DFT results

At the PET-OMat-S (machine-learned potential) level, GaMoHf [No. 107] shows a shear modulus (Hill average) of 69.84 GPa, a Young's modulus (Hill average) of 182.0 GPa, an elastic constant C11 of 225.7 GPa, an elastic constant C12 of 140.8 GPa, an elastic constant C13 of 103.5 GPa and an elastic constant C33 of 238.4 GPa. At the PBEsol level, half-Heusler TiCoAs [F-43m] shows a shear modulus (Hill average) of 97.26 GPa, a Young's modulus (Hill average) of 247.3 GPa, an elastic constant C11 of 303.1 GPa, an elastic constant C12 of 118.6 GPa and an elastic constant C44 of 100.8 GPa. At the PET-OMat-S (machine-learned potential) level, NaGeAs [P63mc] shows a shear modulus (Hill average) of 19.44 GPa, a Young's modulus (Hill average) of 48.69 GPa, an elastic constant C11 of 78.21 GPa, an elastic constant C12 of 18.47 GPa, an elastic constant C13 of 16.29 GPa and an elastic constant C33 of 45.86 GPa. According to PBEsol, GaKSi [No. 194] has a shear modulus (Hill average) of 26.39 GPa, a Young's modulus (Hill average) of 63.57 GPa, an elastic constant C11 of 119.6 GPa, an elastic constant C12 of 30.04 GPa and an elastic constant C13 of 5.28 GPa. At the PET-MAD-S 1.6 (machine-learned potential) level, Al8La3Ca [No. 156] shows a shear modulus (Hill average) of 34.69 GPa, a Young's modulus (Hill average) of 85.99 GPa, an elastic constant C11 of 102.1 GPa, an elastic constant C12 of 30.07 GPa, an elastic constant C13 of 37.92 GPa and an elastic constant C33 of 80.34 GPa. According to SevenNet-0 (machine-learned potential), Pd2TaP2 [No. 164] has a shear modulus (Hill average) of 18.01 GPa, a Young's modulus (Hill average) of 52.37 GPa, an elastic constant C11 of 222.2 GPa, an elastic constant C12 of 193.3 GPa, an elastic constant C13 of 170.9 GPa and an elastic constant C33 of 199.5 GPa. At the PET-MAD-S 1.6 (machine-learned potential) level, Cd4SSe2Te [No. 10] shows a shear modulus (Hill average) of 28.78 GPa, a Young's modulus (Hill average) of 74.87 GPa, a Poisson's ratio (Hill average) of 0.301, a longitudinal speed of sound in a polycrystal of 3.869 km/s, a transverse speed of sound in a polycrystal of 2.064 km/s and an elastic Debye temperature of 239.4 K. At the PET-MAD-S 1.6 (machine-learned potential) level, Pt4MoZr [No. 47] shows a shear modulus (Hill average) of 94.35 GPa, a Young's modulus (Hill average) of 245.7 GPa, a Poisson's ratio (Hill average) of 0.302, a longitudinal speed of sound in a polycrystal of 4.472 km/s, a transverse speed of sound in a polycrystal of 2.381 km/s and an elastic Debye temperature of 313.7 K. At the EAM (force field) level, AlMg4 [No. 71] shows a shear modulus (Hill average) of 14.23 GPa, a Young's modulus (Hill average) of 38.22 GPa, a Poisson's ratio (Hill average) of 0.343, a longitudinal speed of sound in a polycrystal of 5.575 km/s, a transverse speed of sound in a polycrystal of 2.725 km/s and an elastic Debye temperature of 327.6 K. According to PET-OMat-S (machine-learned potential), NbTaSiC3 [No. 156] has a shear modulus (Hill average) of 58.98 GPa, a Young's modulus (Hill average) of 160.1 GPa, an elastic constant C11 of 291.0 GPa, an elastic constant C12 of 115.2 GPa, an elastic constant C13 of 129.2 GPa and an elastic constant C33 of 365.6 GPa. According to PET-MAD-S 1.6 (machine-learned potential), BaGa2Po4 [I422] has a shear modulus (Hill average) of 12.90 GPa, a Young's modulus (Hill average) of 32.68 GPa, an elastic constant C11 of 34.40 GPa, an elastic constant C12 of 16.74 GPa, an elastic constant C13 of 15.21 GPa and an elastic constant C33 of 49.29 GPa. At the PET-OMAD-S (machine-learned potential) level, CaSrC4N4S4 [No. 5] shows a shear modulus (Hill average) of 14.53 GPa, a Young's modulus (Hill average) of 35.96 GPa, a Poisson's ratio (Hill average) of 0.238, a longitudinal speed of sound in a polycrystal of 4.182 km/s, a transverse speed of sound in a polycrystal of 2.453 km/s and an elastic Debye temperature of 310.7 K.